First-principles data

MoWAs2Se2 [No. 38] by DFT-r2SCAN -> high-frequency dielectric constant 18.99, minimum optical vibrational frequency 66 1/cm, highest zone-centre vibrational frequency including the LO shift 329 1/cm, greatest of the three principal refractive indices 4.58, average W BEC -2.63 e